{"formula": "one S atom on free-standing graphene with a single C vacancy whose 3 rim atoms are replaced by N", "case": "where the atom lands", "xc": "r²SCAN+rVV10", "out-of-plane distance from the sheet's midplane [angstrom]": 1.36, "Bader charge on S [e]": 0.82, "magnetic moment of S inside the projector-augmented-wave sphere [Bohr magnetons]": 0.06, "minimum S(guest)–N(sheet) distance [angstrom]": 1.72, "maximum displacement of the membrane atoms [angstrom]": 0.62, "net spin moment [Bohr magnetons]": 1}
{"formula": "hydrogen replacing one host atom in the outermost plane of the rhodium (100) surface", "case": "H in a side position in the vacancy, including vacancy formation", "xc": "rev-vdW-DF2", "remark": "this method missed its lab check on pure metals; metastable, as the impurity lies lower away from the site", "H-for-Rh substitution energy vs. ½ H2(g) and bulk Rh [eV]": 0.56, "segregation energy relative to the equivalent site 3.7 Å below the surface (negative if this site is favored) [eV]": -1.31}
{"formula": "bare, unpassivated (001) surface of the C54 polymorph of TiSi2", "case": "surface Ti atom (bonded to 8 Si, and to Cl of the adsorbate; level with the adsorbate-free surface's top heavy atom; one of 3 alike) beside reacted WCl5 (split into Cl4W (on Si and Ti) and Cl (on Ti)), adsorbed at a surface density of 0.64 × 10¹⁴ per cm²", "xc": "r²SCAN ΔSCF on r²SCAN+rVV10 geometries", "remark": "its lab check passed, but had no case like this; the thin slab distorts; the surface is metastable, as it has a lower form; other products may be lower", "E_B(Ti 2p3/2) − E_B(substrate Ti 2p3/2) [eV]": 0.75, "Ti 2p3/2 CLS in the initial-state approximation, relative to the substrate peak [eV]": 0.98, "Ti 2p3/2 core-level shift from the substrate line (final-state part only) [eV]": -0.23}
{"formula": "reaction Si2H6* → 2 SiH3* on Si-terminated Mo3Si(110) precovered with 3.7 PF3 per nm²", "case": "1.35 nm² of surface per periodic cell", "xc": "harmonic transition-state theory on RPBE//rev-vdW-DF2", "remark": "the layer rearranges into a higher form than its reference, and a lower one may exist; the saddle is mainly another motion than the bond's breaking; the reactant is unbound in this method, so this means little", "log10 of the forward rate constant in s⁻¹ at 200 °C": 9.4, "log10 of the forward rate constant in s⁻¹ at 300 °C": 9.9, "log10 of the forward rate constant in s⁻¹ at 400 °C": 10.2}
{"formula": "monoclinic As2Se3", "sg": "P21/c", "case": "Cd on As's site, on the 4e site with 3 Se neighbours at a mean 2.42 Å, with the pure elements as reservoirs", "xc": "rev-vdW-DF2 with HSE06 band edges", "remark": "not checked against measurements", "formation energy with the Fermi level at midgap [eV]": 0.10, "q minimizing the formation energy E_f(q) at E_F = E_g/2 above the VBM [e]": -1}
{"formula": "α-quartz silicon dioxide", "sg": "P3_221, No. 154", "case": "V_Si–Ge_Si pair, ground-state configuration in each charge state", "xc": "HSE06", "remark": "depends on the cell's size; the supercell may bias an open shell's anisotropy; not checked against measurements", "lowest principal value of the elastic dipole tensor for q = -1, E_F = E_VBM (positive = expansive) [eV]": -31.6, "middle eigenvalue of the elastic dipole tensor, charge state -1, E_F at the valence band maximum (positive for lattice expansion) [eV]": -11.9, "P_max(q = -1, E_F = E_VBM), largest eigenvalue of the elastic dipole tensor (positive = expansion) [eV]": 7.3}
{"formula": "reaction Al(iPr-amd)Cl* → Al(iPr-amd)* + Cl* on Al/Cu-terminated θ-CuAl2(101)", "case": "iPr-amd: N,N'-diisopropylacetamidinate", "xc": "rev-vdW-DF2", "Al-Cl bond length in the transition state (breaking bond) [angstrom]": 3.11, "imaginary frequency of the transition state (magnitude, rigid slab) [1/cm]": 59, "total net Bader charge of the adsorbed species in the TS geometry [e]": 0.16, "ZPE correction to E_a,fwd [eV]": 0.00}
{"formula": "h-BN", "sg": "P63/mmc", "case": "Al on B's site next to Al on B's site, at the measured lattice, charge +1, spin 1/2, about C2 symmetry, nucleus: N with 3 B at 1.43 to 1.47 Å, 2.42 Å from the atom with the most spin, mean of 2 alike", "xc": "HSE06", "p-orbital spin population in the atom's PAW sphere [electrons]": 0.022}
{"formula": "H-occupied O vacancy in amorphous In-Y oxide with In:Y = 5:1", "case": "E_F at the CBM, chemical potentials referenced to ½O2 and ½H2", "xc": "HSE06 (relaxed in HSE06)", "remark": "a learned potential made the glass; not checked against measurements", "standard deviation of the site-dependent formation energy for the charge state q = +1 [eV]": 0.21}
{"formula": "amorphous In-Ga oxide (In:Ga = 2:1)", "case": "Ga atom (with a share of the trapped electrons; neighbours O at 1.84, 1.86 and 1.94 Å; nearest metal In at 2.58 Å; 1.94 Å from the defect) at an O vacancy holding one H (charge -1; as H on metal; the missing O was bonded to 2 In and 2 Ga; nearest metals In at 1.9 Å, Ga at 1.9 Å, Ga at 2.1 Å, In at 2.6 Å and Ga at 3.5 Å)", "xc": "LAK ΔSCF on r²SCAN geometries", "remark": "not checked against measurements; a learned potential made the glass; metals trap two of the electrons, and in HSE06 such forms are almost never as stable as charge +1; without the cell's charged background, about 0.2 eV higher per unit of positive charge", "Ga 2p core-level binding energy shift relative to the Ga average in the defect-free film [eV]": -0.39}
{"formula": "atomic B on the Si-terminated NiSi2(111) surface", "case": "2.0 B atoms/nm², most stable site", "xc": "RPBE on rescaled rev-vdW-DF2 geometries", "remark": "the same calculation in rev-vdW-DF2 missed its lab check on pure metals", "B chemisorption energy (gas ref. BH3 − 3/2 H2, exothermic negative) [eV]": 1.07}
{"formula": "Si vacancy holding 2 added H near the SiO2-on-Si(001) interface (model 2)", "case": "2.7 Å from interface 1 on the Si side", "xc": "r²SCAN", "remark": "one site in one model; includes a wider rearrangement of the stack; not checked against measurements", "binding energy (positive if bound) relative to 2 separate atoms of interstitial H 7.0 Å into the Si (Fermi level at the VBM of Si) [eV]": 3.53, "binding energy (positive if bound) relative to 2 separate atoms of interstitial H 7.0 Å into the Si (Fermi level at mid-gap of Si) [eV]": 4.27, "binding energy (positive if bound) relative to 2 separate atoms of interstitial H 7.0 Å into the Si (Fermi level at the CBM of Si) [eV]": 3.79}
{"formula": "Cl dopant at the O site of amorphous Ga-Zn-O with cation ratio Ga:Zn = 5:1", "xc": "HISS", "remark": "a learned potential made the glass; not checked against measurements", "RMS deviation of the O vacancy filling reaction energy from its site average (source ½Cl2, q = 0 unfilled and +1 filled, electron chemical potential at the CBM) [eV]": 0.70}
{"formula": "monoclinic HfO2(-111), hydroxylated with 2.3 nm⁻² terminal OH, 2.3 nm⁻² bridging OH and 2.3 nm⁻² H2O", "case": "reaction O-H* + AlMe3 → O-AlMe2* + CH4 (first ligand exchange), cell cross-section 1.31 nm² parallel to the surface", "xc": "HSE06-D3(BJ)//r²SCAN+rVV10", "remark": "r2SCAN+rVV10 missed its lab check on barriers", "ΔE‡ measured from the infinitely separated reactants [eV]": -1.16, "reverse reaction barrier relative to the adsorbed product state [eV]": 2.24}
{"formula": "elemental silicon (Si)", "sg": "Fd-3m, No. 227", "case": "Mn on Si's site at the 90° Shockley partial, Burgers vector 1/6⟨112⟩, line along ⟨110⟩, glide plane (111), core structure: glide set, with the single-period reconstruction, one defect per 15.4 Å of line", "xc": "HSE06 on r²SCAN geometries", "remark": "the same calculation in r2SCAN missed its lab check", "binding energy to the dislocation (positive = attractive) at a Fermi level 0.1 eV above the VBM [eV]": 1.37, "binding energy to the dislocation (positive = attractive) at a Fermi level 0.98 eV above the VBM [eV]": 1.50}
{"formula": "MgAl2O4 spinel", "sg": "Fd-3m", "case": "Ir on Mg's site", "xc": "DD-RSH-CAM", "remark": "spin-orbit coupling matters here, and is left out; less sure for a partly filled d or f shell; the host's gap may be too wide", "transition level ε(2-/0) measured from the VBM [eV]": 7.27, "transition level ε(2-/0) measured down from the CBM [eV]": 1.96, "transition level ε(3-/2-) measured from the VBM [eV]": 8.02, "transition level ε(3-/2-) measured down from the CBM [eV]": 1.21}
{"formula": "oxidation of the Si–Ge bond in the SiGe cluster model SiH(OH)2-GeH3 by ClO⁻ in water", "case": "3 additional explicit water molecules, 1 M etchant, stepwise oxidation", "xc": "PBE0-D3(BJ)/SMD//B3LYP-D4", "remark": "this method missed its lab check; only the oxidant's O transfer was searched, and its Cl transfer may be much faster; ωB97M-V's barriers for Ge and SiGe are far above those from measured etch rates", "largest free energy barrier at 25 °C measured from the reactants or any preceding minimum [kJ/mol]": 36.6, "log₁₀(k_TST/s⁻¹) per bond (25 °C, [etchant] = 1 M)": 6.4}
{"formula": "decomposition of surface-bound PtO(CH2CHCH2) to surface-bound Pt(CH2CHCH2) and oxygen adatom on Pt(111)", "xc": "rev-vdW-DF2", "remark": "this method puts whole depositions too far uphill", "reaction energy relative to isolated adsorbed species, without coadsorbate interactions [eV]": -0.51}
{"formula": "hydrogen-terminated Si0.5Ge0.5(100) (2×1 reconstruction, one hydrogen atom at each end of every dimer)", "case": "those unreacted Ge-H bonds that were held in place (3 per cell) around the step Si-H* + HfCl4 → Si-HfCl3* + HCl, cell covering 1.2 square nanometres", "xc": "finite-field PBEsol", "remark": "not checked against measurements; one random arrangement of the alloy; each bond is taken as a local mode", "combined infrared band strength of their stretches prior to the step, for polarisation normal to the surface [km/mol]": 76}
{"formula": "clean Ge(100)-p(2×2) surface with asymmetric dimers", "case": "C atom (bonded to 3 H and C; one of 2 alike) of intact adsorbed AlMe2(OiPr), adsorbed at a surface density of 0.78 × 10¹⁴ per cm²", "xc": "PBEsol ΔSCF on r²SCAN+rVV10 geometries", "remark": "its lab check passed, but had no case like this", "C 1s BE (vs. E_vac of the adsorbate-free surface, one-point calibration to experiment) [eV]": 289.40}
{"formula": "a free-standing (101) film of 6 cation layers cut from anatase (I41/amd) TiO2", "case": "2×1 cell, bare, doped with 2 Sc for Ti and 1 O vacancy per 39 Å² cell, dopants in the second cation layer", "xc": "r²SCAN+rVV10", "remark": "not checked against measurements", "average change in bond vectors upon doping, cation layer 1 counted from the surface near the dopants [angstrom]": 0.34, "average change in bond vectors upon doping, cation layer 2 counted from the surface near the dopants [angstrom]": 0.43, "average change in bond vectors upon doping, cation layer 3 counted from the surface near the dopants [angstrom]": 0.11, "average change in bond vectors upon doping, cation layer 4 counted from the surface near the dopants [angstrom]": 0.05, "average change in bond vectors upon doping, cation layer 5 counted from the surface near the dopants [angstrom]": 0.02, "average change in bond vectors upon doping, cation layer 6 counted from the surface near the dopants [angstrom]": 0.01}
{"formula": "non-crystalline GeSe2", "case": "one He atom, at the bottleneck of one simulation cell, centered 2.21 Å from the nearest atom of the unperturbed glass, shortest guest–host contact He···Se 2.81 Å", "xc": "transition-state theory on r²SCAN+rVV10", "remark": "not checked against measurements; a learned potential made the glass; uncertain by an order of magnitude or more; a real film may be far more permeable", "decadic logarithm of the gas permeability coefficient in mol·m⁻¹·s⁻¹·Pa⁻¹ for that cell at infinite dilution and 25 °C": -18.7, "decadic logarithm of the gas permeability coefficient in mol·m⁻¹·s⁻¹·Pa⁻¹ for that cell at infinite dilution and 200 °C": -16.6, "decadic logarithm of the gas permeability coefficient in mol·m⁻¹·s⁻¹·Pa⁻¹ for that cell at infinite dilution and 400 °C": -15.5}
{"formula": "Sc in place of one Al atom 1.1 Å below the Al-terminated Al3Ti(110) surface", "xc": "rev-vdW-DF2", "remark": "this method missed its lab check on pure metals", "substitution energy E_sub (Sc on the Al site, elemental solid reference states) [eV]": 0.41, "segregation energy relative to the equivalent site 4.0 Å below the surface (negative if this site is favored) [eV]": -0.10}
{"formula": "unmodified iridium (111)", "case": "ordered monolayer of the phosphonic acid C11H25O3P (R-PO(OH)2 → RPO3H* + ½ H2, R = undecyl), areal density 4.49 nm⁻², 2-molecule supercell", "xc": "rev-vdW-DF2", "remark": "this kind of calculation missed its lab check", "monolayer thickness (top atom of the uncoated surface to top atom of the molecules, excluding H) [angstrom]": 14.7}